tetragonal GaBi [No. 129] by r2SCAN+rVV10 => states at Fermi level with spin-orbit coupling 0.21 per eV per atom
SnSbTe3 [P21/m] by r2SCAN+rVV10 => states at Fermi level with spin-orbit coupling 0.48 per eV per atom
Mo2SbS2 [P21/m] by r²SCAN => states at Fermi level with spin-orbit coupling 0.36 per eV per atom
Ba3Pt2 [R-3m] by r2SCAN+rVV10 => states at Fermi level with spin-orbit coupling 0.36 per eV per atom
Nb2PtSe7 [C2/m] by r2SCAN+rVV10 => states at Fermi level with spin-orbit coupling 0.12 per eV per atom
trigonal BiScS2 [No. 156] by r2SCAN+rVV10 => states at Fermi level with spin-orbit coupling 0.16 per eV per atom
MnP-type WP by r²SCAN => states at Fermi level with spin-orbit coupling 0.38 per eV per atom, cohesive energy with spin-orbit coupling 5.86 eV/atom
monoclinic Ti5TaO12 [No. 12] by r²SCAN => states at Fermi level with spin-orbit coupling 0.36 per eV per atom, cohesive energy with spin-orbit coupling 6.87 eV/atom
rutile TaO2 by r²SCAN => states at Fermi level with spin-orbit coupling 0.38 per eV per atom, cohesive energy with spin-orbit coupling 7.20 eV/atom
BaSrIrGa [R3m] by r2SCAN+rVV10 => states at Fermi level with spin-orbit coupling 0.57 per eV per atom
cubic Sr4Ir6O19 [No. 197] by r²SCAN => states at Fermi level with spin-orbit coupling 0.41 per eV per atom
hexagonal Hf3Al3C5 [No. 194] by r²SCAN => states at Fermi level with spin-orbit coupling 0.08 per eV per atom, cohesive energy with spin-orbit coupling 6.80 eV/atom
monoclinic Sr6IrZn [No. 12] by r2SCAN+rVV10 => states at Fermi level with spin-orbit coupling 0.72 per eV per atom
tetragonal EuPt2Si2 [No. 129] by r²SCAN => states at Fermi level with spin-orbit coupling 0.96 per eV per atom
hexagonal ZrI3 [No. 193] by r2SCAN+rVV10 => states at Fermi level with spin-orbit coupling 0.36 per eV per atom
hexagonal Sb2Te [No. 164] by r2SCAN+rVV10 => states at Fermi level with spin-orbit coupling 0.04 per eV per atom
orthorhombic LiEr3Hg2 [No. 65] by r²SCAN => states at Fermi level with spin-orbit coupling 0.88 per eV per atom
rhombohedral GeSb2Te4 [No. 160] by r2SCAN+rVV10 => states at Fermi level with spin-orbit coupling 0.016 per eV per atom
4Hc-TaSe2 [No. 186] by r2SCAN+rVV10 => states at Fermi level with spin-orbit coupling 0.61 per eV per atom
rhombohedral BaCaPtAl [No. 160] by r2SCAN+rVV10 => states at Fermi level with spin-orbit coupling 0.75 per eV per atom
tetragonal RuIrO4 [No. 109] by r²SCAN => states at Fermi level with spin-orbit coupling 0.28 per eV per atom, cohesive energy with spin-orbit coupling 5.08 eV/atom
hexagonal MoIr3 [No. 194] by r²SCAN => states at Fermi level with spin-orbit coupling 0.53 per eV per atom
SnGe3Te4 [Pmmm] by r2SCAN+rVV10 => states at Fermi level with spin-orbit coupling 0.01 per eV per atom
monoclinic Ti2Ta2C3 [No. 12] by r²SCAN => states at Fermi level with spin-orbit coupling 0.26 per eV per atom, cohesive energy with spin-orbit coupling 7.61 eV/atom